crystal, symmetry, system, functional, remark, result
rhombohedral In5Ga2As2Sb5, "R3m, #160", "Sb_In^{×} center (site 3 of 5), periodic cell with 42 atoms", DFT (LDA), -, D(E) averaged from about 0.4 eV below to about 0.4 eV above EF 0.124 states/eV per atom
orthorhombic Hf2Zr2P3O, "Cmmm, #65", -, DFT-r2SCAN, -, D(E) averaged from about 0.4 eV below to about 0.4 eV above EF 0.495 states/eV per atom; mixing energy relative to Zr4P3O and Hf4P3O in the Cmmm structure -11.19 meV atom⁻¹
monoclinic SnGe3, "Cm, #8", -, r²SCAN+SOC, -, D(E) averaged from about 0.4 eV below to about 0.4 eV above EF 0.055 states/eV per atom
orthorhombic Ca6Pd5Ag, "Cmmm, #65", "V_Pd^{×} center (site 3 of 3), periodic cell with 36 atoms", optB88-vdW, -, D(E) averaged from about 0.4 eV below to about 0.4 eV above EF 0.367 states/eV per atom
Heusler GdAu2In, -, "V_Au^{×} center, periodic cell with 32 atoms", DFT-r2SCAN, -, D(E) averaged from about 0.4 eV below to about 0.4 eV above EF 0.409 states/eV per atom; degree of spin polarisation around EF -11.40 %; cell spin magnetic moment 57.58 Bohr magnetons; largest atomic spin magnetic moment 6.831 Bohr magnetons
orthorhombic Ta2Nb4CN5, "Pmm2, #25", -, DFT-r2SCAN, -, D(E) averaged from about 0.4 eV below to about 0.4 eV above EF 0.295 states/eV per atom
tetragonal La3ScSn12, "P4/mmm, #123", "N_i^{×} center, periodic cell with 32 atoms", AM05, doubtful, D(E) averaged from about 0.4 eV below to about 0.4 eV above EF 0.523 states/eV per atom
orthorhombic CoNiSi, "Pnma, #62", "Pd_Si center, 1 out of 8", DFT-r2SCAN, -, D(E) averaged from about 0.4 eV below to about 0.4 eV above EF 0.541 states/eV per atom; degree of spin polarisation around EF -33.10 %; cell spin magnetic moment 10.03 Bohr magnetons; largest atomic spin magnetic moment 1.343 Bohr magnetons
trigonal TaPt3Se6Te2, "P3m1, #156", "Ga_Pt center (site 1 of 3), 1 out of 9", HSE06+D3(BJ), -, D(E) averaged from about 0.4 eV below to about 0.4 eV above EF 0.248 states/eV per atom
Pd8AuSn2, P-1, "Ga substituting for Sn, 1 in 6", DFT-HSE06, -, D(E) averaged from about 0.4 eV below to about 0.4 eV above EF 0.305 states/eV per atom
MoPt2-type WPt2, -, "Na_W center, 1 out of 9", DFT-r2SCAN, -, D(E) averaged from about 0.4 eV below to about 0.4 eV above EF 0.506 states/eV per atom
tetragonal BaLa4, "I4/mmm, #139", "Ba_La^{×} center (next to 12 La), periodic cell with 25 atoms", DFT-HSE06, -, D(E) averaged from about 0.4 eV below to about 0.4 eV above EF 1.233 states/eV per atom
tetragonal RuPt2Ni2Al5, "P4mm, #99", "Sn_Al center (site 2 of 5), 20% Sn substitution", AM05, -, D(E) averaged from about 0.4 eV below to about 0.4 eV above EF 0.411 states/eV per atom
beta-molybdenum digermanide, "I4/mmm, #139", -, WC, -, D(E) averaged from about 0.4 eV below to about 0.4 eV above EF 0.259 states/eV per atom
monoclinic Mo2Re2S7Se, "Pm, #6", "V_S^{×} center (site 1 of 7), periodic cell with 24 atoms", BEEF-vdW, -, D(E) averaged from about 0.4 eV below to about 0.4 eV above EF 0.383 states/eV per atom
hexagonal PdWP2, "P63/mmc, #194", -, DFT-r2SCAN, -, D(E) averaged from about 0.4 eV below to about 0.4 eV above EF 0.260 states/eV per atom
trigonal Pt2Se3Te, "P3m1, #156", "Se_Pt^{×} center (site 3 of 4), periodic cell with 36 atoms", vdW-DF-cx, -, D(E) averaged from about 0.4 eV below to about 0.4 eV above EF 0.308 states/eV per atom
hexagonal Zr5Ga3, "P63/mcm, #193", "vanadium replacing Zr (8-fold site), 1 out of 20", r²SCAN+SOC, -, D(E) averaged from about 0.4 eV below to about 0.4 eV above EF 0.899 states/eV per atom
cubic Ti6PdIn, "Pm-3, #200", "Co_Pd center, 1 out of 4", r²SCAN-L, -, D(E) averaged from about 0.4 eV below to about 0.4 eV above EF 1.311 states/eV per atom
Ca3Ni7B2, C2/m, "Ag substituting for Ni (12-fold site), 1 in 21", DFT-r2SCAN, -, D(E) averaged from about 0.4 eV below to about 0.4 eV above EF 0.366 states/eV per atom
orthorhombic MgRuAs, "Pnma, #62", "N_i^{×} center, periodic cell with 24 atoms", optB86b-vdW, -, D(E) averaged from about 0.4 eV below to about 0.4 eV above EF 0.425 states/eV per atom
tetragonal Ru2Al3, "I4/mmm, #139", -, v2-sregTM, -, D(E) averaged from about 0.4 eV below to about 0.4 eV above EF 0.315 states/eV per atom
rhombohedral Rh3Ga4, "R-3m, #166", "Au_Rh center (14-fold site), 1 out of 12", DFT-r2SCAN, -, D(E) averaged from about 0.4 eV below to about 0.4 eV above EF 0.368 states/eV per atom
tetragonal Sc2HfInC, "P4/mmm, #123", "Hf_In^{×} center, periodic cell with 30 atoms", DFT-r2SCAN, -, D(E) averaged from about 0.4 eV below to about 0.4 eV above EF 0.481 states/eV per atom